compound, space group, method, result
RbBaMnS4, P21/m, r2SCAN+rVV10 shifted to the HSE06 gap, n∞ 2.53; optical permittivity ε_opt 6.38; refractive index n (λ = 589 nm) 2.54; long-wavelength birefringence 0.274; Δn at 589 nm 0.447; direct absorption onset at α = 1 μm⁻¹ 1.43 eV
Mn2SiSe4, Pnma, r2SCAN, magnetic moment per atom 0.0 μB/atom
tetragonal In2CoTe4, No. 121, r2SCAN+rVV10, magnitude of the In quadrupole coupling constant 27.9 MHz; max. NQR freq. (In) 4.65 MHz; electric field gradient Vzz at Te -29.2 ×10²¹ V/m²; asymmetry parameter of the electric field gradient at Te 0.45
LiMgPSe4, I-4, r2SCAN + spin-orbit coupling, valence-band spin-splitting energy 0.00 meV; spin-splitting coefficient αVB 0.05 eV Å; SOC-induced conduction-band spin splitting 0.00 meV
rhombohedral Ag7SbSe6, No. 146, r2SCAN, density of states at the Fermi level with spin-orbit coupling 0.07 per eV per atom
orthorhombic Pd4Hf2ScGe4, No. 71, r2SCAN, Sc 3d orbital occupancy per atom 1.8; occupied Sc 3d band centre relative to EF -1.87 eV; Hf 5d orbital occupancy per atom 2.9; occupied Hf 5d band centre relative to EF -2.79 eV; Pd 4d orbital occupancy per atom 9.2; occupied Pd 4d band centre relative to EF -3.95 eV
tetragonal GaCuV2, No. 123, r2SCAN, average imaginary part of the interband relative permittivity (800–2500 nm) 21
monoclinic Mo3Nb2Ti2, No. 12, r2SCAN, Ti 3d orbital occupancy per atom 2.8; occupied Ti 3d band centre relative to EF -1.48 eV; Nb 4d orbital occupancy per atom 4.3; occupied Nb 4d band centre relative to EF -1.94 eV; Mo 4d orbital occupancy per atom 5.4; occupied Mo 4d band centre relative to EF -1.92 eV
orthorhombic Ga3CoV12, No. 47, r2SCAN, formation energy from the elements -0.2 eV per atom
cubic rubidium hexachloroplatinate (Rb2PtCl6), No. 225, r2SCAN+rVV10, electron density-of-states effective mass 1.4 mₑ; conduction band effective density of states Nc at 300 K 4.3e+19 cm⁻³; energy distance from the lowest conduction band to the next 0.83 eV; hole mass 2.9 mₑ; mdh* 13 mₑ; valence-band effective DOS at 300 K 1.1e+21 cm⁻³
trigonal copper indium diselenide (CuInSe2), No. 156, r2SCAN+rVV10, elastic constant C11 89.7 GPa; elastic constant C12 53.5 GPa; elastic constant C13 35.5 GPa; elastic constant C33 113 GPa; elastic constant C44 12.3 GPa; elastic constant C14 -0.5 GPa
monoclinic Co7Sb2O12, No. 5, r2SCAN+U shifted to the HSE06 gap, theoretical onset–gap separation (E_onset − E_gap) 1.25 eV; direct absorption onset at α = 10 μm⁻¹ 4.31 eV; 589 nm absorption coefficient due to k-conserving transitions 0.00 per μm; ideal solar cell efficiency for a 0.5 μm thick absorber with direct absorption only 2.7 %
orthorhombic AgCuBa2, No. 38, r2SCAN, ε1 at 633 nm -6.1; absorptive part ε2 of the complex permittivity for 633 nm light 8.5
trigonal GaPbKF6, No. 149, r2SCAN, distance to the convex hull 65 meV per atom; cohesive energy 4.12 eV per atom; mass density 4.48 g/cm^3; formation energy per atom including spin-orbit coupling -2.771 eV per atom
tetragonal yttrium oxyselenide (Y2O2Se), No. 139, r2SCAN, electric field gradient Vzz at Se -4.80 ×10²¹ V/m²; asymmetry parameter of the electric field gradient at Se 0.00
monoclinic ScLa2Sb3, No. 12, r2SCAN+rVV10, La 5d orbital occupancy per atom 2.0; La 4f orbital occupancy per atom 0.2; occupied La 4f band centre relative to EF -1.28 eV; Sc 3d orbital occupancy per atom 1.7; occupied Sc 3d band centre relative to EF -1.68 eV; Sb 5s orbital occupancy per atom 1.5
orthorhombic Al3GaY3, No. 44, r2SCAN, electric field gradient Vzz at Ga 4.84 ×10²¹ V/m²; asymmetry parameter of the electric field gradient at Ga 0.36; magnitude of the Ga quadrupole coupling constant 20.0 MHz; max. NQR freq. (Ga) 10.2 MHz
monoclinic FeYF5, No. 15, r2SCAN+U, average Bader volume per Y atom 12.2 Å^3; average Bader volume per Fe atom 10.3 Å^3; average Bader volume per F atom 16.2 Å^3
tetragonal Cu2RhY3, No. 123, r2SCAN, ρλ figure of merit along the worst transport axis 19.9 ×10⁻¹⁶ Ω m²
cubic Zn3CdTe4, No. 215, r2SCAN+rVV10 shifted to the HSE06 gap, 589 nm absorption coefficient due to k-conserving transitions 1.4 per μm; ideal solar cell efficiency for a 0.5 μm thick absorber with direct absorption only 20.2 %
tetragonal AlGaAu2Sr, No. 129, r2SCAN, ρλ figure of merit along the worst transport axis 30.9 ×10⁻¹⁶ Ω m²
monoclinic Ga2AuLa8, No. 12, r2SCAN, elastic constant C44 24.3 GPa; elastic constant C55 7.0 GPa; elastic constant C66 19.3 GPa; elastic constant C15 1.7 GPa; elastic constant C25 -4.6 GPa; elastic constant C35 -2.1 GPa
monoclinic CaMnS2O8, No. 12, r2SCAN+U, average electron effective mass 7.10 mₑ
monoclinic ReSr2NaN4, No. 11, r2SCAN, energy spacing of the two uppermost valence bands 0.22 eV